DFT results

Within r2SCAN meta-GGA, KV(SO<sub>4</sub>)<sub>2</sub> [C2/m, #12] (remark: the magnetic order is undecided) is found to have a net magnetic moment of 0.17 μB/atom.
Within r²SCAN+rVV10, CsK<sub>2</sub>ScV<sub>2</sub>O<sub>8</sub> [P-3m1, #164] is found to have a density of 3.66 g/cm³ and a cohesive energy of 5.66 eV/atom.
Within r2SCAN meta-GGA, LaNi<sub>3</sub>Cu<sub>2</sub>As<sub>3</sub> [Cmcm, #63] is found to have a volume of 15.3 Å³/atom.
Within r²SCAN+rVV10, Cs<sub>3</sub>CdBrCl<sub>4</sub> [I4/mcm, #140] is found to have a volume of 35.5 Å³/atom.
TlSr<sub>4</sub>BiCu<sub>2</sub>O<sub>10</sub> [I4/mmm, #139] was studied in r2SCAN meta-GGA, where its volume equals 13.8 Å³/atom.
Within PBE force theorem, Cr<sub>2</sub>VO<sub>5</sub> [P-1, #2] (transition: Curie) is found to have a Curie-Weiss temperature by the force theorem of 122 K.
Within r²SCAN+rVV10, Cs<sub>2</sub>MgF<sub>4</sub> [I4/mmm, #139] is found to have a calculated band gap of 7.25 eV.
Within GGA-PBE, TlLuO<sub>2</sub> [P6<sub>3</sub>/mmc, #194] is found to have a density of 10.30 g/cm³, an energy above competing phases of 95 meV/atom and a cohesive energy of 5.42 eV/atom.